Calculated properties

gas-phase reaction Nb(NtBu)(NMe2)3 → Nb(NtBu)H(NMe2)2 + MeN=CH2 by ωB97M-V//PBE0-D3(BJ) (remark: not checked against measurements; the saddle lies below the separated products) -> ΔH^‡(298 K), single step 175.3 kJ/mol, Gibbs free energy of activation at 298 K and 1 bar (one step) 177 kJ/mol, Gibbs free energy of activation at 500 K and 1 bar (one step) 176 kJ/mol, Gibbs free energy of activation at 700 K and 1 bar (one step) 176 kJ/mol
Mo(110), with half a layer of O in threefold hollows (2×1), P atom (bonded to 3 H, and to Mo of the surface) of intact adsorbed PH3, coverage 0.89 per nm² by r2SCAN ΔSCF on r2SCAN+rVV10 geometries (remark: not checked against measurements) -> shift in P 2p3/2 core ionisation energy (binding energy plus adsorbate-free surface work function) relative to phosphorus attached to 3 H in PH3 gas -1.18 eV, initial-state component of the P 2p3/2 XPS chemical shift with respect to P coordinated by 3 H in gaseous PH3, after addition of the adsorbate-free substrate's work function 1.98 eV, screening contribution ΔE_scr to the P 2p3/2 XPS shift from P with 3 H nearest neighbours in PH3 vapour, after adding the surface's pre-adsorption work function -3.16 eV
an isolated pair of neutral Pd and Tl atoms, lowest electronic state found, classical scattering by the repulsive part of the potential, by centre-of-mass energy by scalar-relativistic MP2 (remark: not checked against measurements) -> σm at 100 eV 5.71 Å², σm at 300 eV 3.75 Å²
gas-phase reaction Sn(vinyl)Cl3 → SnCl3 + vinyl by ωB97M(2)//PBE0-D3(BJ) (remark: not checked against measurements) -> bond-breaking enthalpy at 298 K 318.2 kJ/mol